| formula | system | functional | remark | Franck–Condon shift dFC in charge state +1, from the geometry of charge state 0 [eV] | HR factor, q = +1, starting at the q = 0 geometry | effective harmonic phonon energy of the q = +1 potential energy curve in the +1/0 configuration coordinate diagram [meV] | Franck–Condon shift dFC in charge state 0, from the geometry of charge state +1 [eV] | HR factor, q = 0, starting at the q = +1 geometry | effective harmonic phonon energy of the q = 0 potential energy curve in the +1/0 configuration coordinate diagram [meV] |
|---|---|---|---|---|---|---|---|---|---|
| baddeleyite-type HfO2 | C-on-O substitution, on the O site with 4 Hf neighbours at a mean 2.20 Å, net spin 1 μB at charge +1 and 0 μB at charge 0, in a metastable form at charge +1 | HSE06 | one charge is never the lowest (negative U); such values missed their lab check | 1.21 | 34 | 31 | 1.19 | 34 | 30 |